compound; symmetry; method; result
BaCaZn; P4/mmm; SevenNet-0 (machine-learned potential); "modulus of rigidity (Hill average) 8.08 GPa; Young's modulus (Voigt–Reuss–Hill average) 21.09 GPa; elastic constant C11 31.04 GPa; elastic constant C12 8.60 GPa; elastic constant C13 12.06 GPa; elastic constant C33 35.28 GPa"
MgNi2Cu3; R-3m; MACE-MPA-0 (machine-learned potential); "modulus of rigidity (Hill average) 49.11 GPa; Young's modulus (Voigt–Reuss–Hill average) 129.8 GPa; elastic constant C11 197.4 GPa; elastic constant C12 99.32 GPa; elastic constant C13 66.68 GPa; elastic constant C33 232.2 GPa"
Cr2MoVN4; P-6m2; MACE-MPA-0 (machine-learned potential); "modulus of rigidity (Hill average) 141.0 GPa; Young's modulus (Voigt–Reuss–Hill average) 366.9 GPa; elastic constant C11 474.1 GPa; elastic constant C12 182.9 GPa; elastic constant C13 221.2 GPa; elastic constant C33 597.3 GPa"
Rh₂AgGa₂; P4/mbm; PET-MAD-S 1.6 (machine-learned potential); "modulus of rigidity (Hill average) 54.66 GPa; Young's modulus (Voigt–Reuss–Hill average) 146.9 GPa; elastic constant C11 207.4 GPa; elastic constant C12 131.6 GPa; elastic constant C13 114.2 GPa; elastic constant C33 285.4 GPa"
α-AgGaO2; R-3m; DFT-PBEsol; "modulus of rigidity (Hill average) 49.53 GPa; Young's modulus (Voigt–Reuss–Hill average) 134.4 GPa; elastic constant C11 245.1 GPa; elastic constant C12 89.95 GPa; elastic constant C13 84.17 GPa; elastic constant C33 438.9 GPa"
CaCo4In6; I-42m; SevenNet-0 (machine-learned potential); "modulus of rigidity (Hill average) 15.44 GPa; Young's modulus (Voigt–Reuss–Hill average) 42.73 GPa; elastic constant C11 88.46 GPa; elastic constant C12 42.06 GPa; elastic constant C13 53.73 GPa; elastic constant C33 73.88 GPa"
ZnCdHgO₃; C2/m; MACE-MPA-0 (machine-learned potential); "modulus of rigidity (Hill average) 24.01 GPa; Young's modulus (Voigt–Reuss–Hill average) 66.89 GPa; maximum phonon frequency at Γ (simulation cell) 623.5 1/cm; Voigt-Reuss-Hill Poisson ratio ν_VRH 0.393; polycrystalline longitudinal elastic wave velocity vl 4.051 km/s; vt (polycrystal) 1.702 km/s"
Ti2V6C4As3P; Cm; PET-OMat-S (machine-learned potential); "modulus of rigidity (Hill average) 121.3 GPa; Young's modulus (Voigt–Reuss–Hill average) 299.7 GPa; maximum phonon frequency at Γ (simulation cell) 641.3 1/cm; energy of mixing ΔE_mix (reference states: TiV₃C₂P₂ and TiV₃C₂As₂, both in space group P3m1) 4.303 meV/atom; Voigt-Reuss-Hill Poisson ratio ν_VRH 0.235; polycrystalline longitudinal elastic wave velocity vl 7.605 km/s"
ordered SrSe₀.₈Te₀.₂; I4/m; MACE-MPA-0 (machine-learned potential); "modulus of rigidity (Hill average) 26.00 GPa; Young's modulus (Voigt–Reuss–Hill average) 63.75 GPa; elastic constant C11 81.90 GPa; elastic constant C12 20.17 GPa; elastic constant C13 14.38 GPa; elastic constant C33 87.13 GPa"
Ni₈Al; I4/mmm; EAM (force field); "modulus of rigidity (Hill average) 75.57 GPa; Young's modulus (Voigt–Reuss–Hill average) 198.4 GPa; elastic constant C11 314.0 GPa; elastic constant C12 62.33 GPa; elastic constant C13 153.9 GPa; elastic constant C33 223.3 GPa"
SrAg₂GaSi; I4mm; PET-OMat-S (machine-learned potential); "modulus of rigidity (Hill average) 26.93 GPa; Young's modulus (Voigt–Reuss–Hill average) 70.07 GPa; elastic constant C11 105.0 GPa; elastic constant C12 18.87 GPa; elastic constant C13 48.17 GPa; elastic constant C33 89.31 GPa"
MgCu2SiTe2S2; Pmn21; MACE-MPA-0 (machine-learned potential); "modulus of rigidity (Hill average) 19.37 GPa; Young's modulus (Voigt–Reuss–Hill average) 51.84 GPa; maximum phonon frequency at Γ (simulation cell) 400.1 1/cm; energy of mixing ΔE_mix (reference states: MgCu₂SiS₄ and MgCu₂SiTe₄, both in space group Pmn21) 40.58 meV/atom; Voigt-Reuss-Hill Poisson ratio ν_VRH 0.339; polycrystalline longitudinal elastic wave velocity vl 4.248 km/s"